Simulation summary

At the DFT-r2SCAN level, hexagonal Ba3Ta6Si4O26 (space group P-62m) (absolute temperature 600 K) shows a lattice thermal conductivity within one 100 nm grain (c) of 2.6 W/(m K).

At the r²SCAN+U level, serrabrancaite (MnPO4·H2O) (absolute temperature 300 K) shows a lattice thermal conductivity within one 100 nm grain (a) of 7.6 W/(m K), a lattice thermal conductivity within one 100 nm grain (b) of 7.0 W/(m K) and a lattice thermal conductivity within one 100 nm grain (c) of 5.0 W/(m K).